{"formula": "gaseous SiH3Et", "xc": "PBE0-D3(BJ)", "dipole moment [D]": 0.91, "HOMO energy [eV]": -8.52, "calculated HOMO-LUMO gap [eV]": 8.33, "zero-point energy [kJ/mol]": 235.7, "standard entropy at 298 K [J/(mol K)]": 298, "harmonic wavenumber of the strongest infrared band [cm-1]": 2207}
{"formula": "a-In–Ga–Zn–O with cation ratio In:Ga:Zn = 2:1:1", "case": "O atom (bonded to 3 In and 1 Ga at 1.97 to 2.22 Å), defect-free, melt-quenched sample 6", "xc": "LAK on r2SCAN geometries", "remark": "such values missed their lab check; a learned potential made the glass", "quadrupole coupling C_Q of ¹⁷O [MHz]": 3.34}
{"formula": "a free-standing (100) film of 8 cation layers cut from rock salt (Fm-3m) MgO", "case": "2×2 cell, with 1 × (O replaced by 2 F) on each face per 35 Å² cell", "xc": "r2SCAN+rVV10", "remark": "not checked against measurements", "surface stress along the cell's 5.92 Å edge (positive if tensile) [N/m]": 1.33, "surface stress perpendicular to the cell's 5.92 Å edge (positive if tensile) [N/m]": 4.72, "magnitude of the shear surface stress along the cell's 5.92 Å edge [N/m]": 0.00}
{"formula": "non-crystalline Ga2O3", "case": "O atom (neighbours Ga at 1.86 Å (which has 4 O), Ga at 1.89 Å (4 O), Ga at 1.93 Å (4 O); 1.45 Å from the defect) at an O vacancy (charge +1; the missing O was bonded to 3 Ga; nearest metals Ga at 1.7 Å, Ga at 1.8 Å, Ga at 2.1 Å, Ga at 3.1 Å and Ga at 3.1 Å)", "xc": "HSE06 on r2SCAN geometries", "remark": "a learned potential made the glass; this form is never the stable one in HSE06", "net s spin on the atom (in its PAW sphere) [electrons]": 0.017, "net p spin on the atom (in its PAW sphere) [electrons]": 0.060}